First-principles data

- Cl substituting for Cu at the Σ5 (310)[001] symmetric tilt grain boundary in θ-CuAl2, one solute atom per 0.91 nm²: PBEsol (remark: not checked against measurements; the solute relaxes over 1 Å off that site) segregation energy from its most stable form, off the lattice sites beside an empty Cu site, in bulk CuAl2 (negative if bound) (most stable site) -0.82 eV
- S_Cu substitution at the metastable configuration of the coincidence-site-lattice interface between Al-terminated θ-CuAl2(001) and N-terminated WC-type TaN(0001), substitutional on Cu (2.2 Å from the interface plane, one solute per 1.08 nm²), 3:15 commensurate cells, misorientation 15°, TaN strains 0.1% and -3.7%: r²SCAN (remark: not checked against measurements; an idealized interface, with no sites tried inside the TaN; the clean interface may be only metastable; a lower structure may exist) segregation energy from its most stable form, off the lattice sites beside an empty Cu site, in bulk CuAl2 (negative if bound) -1.70 eV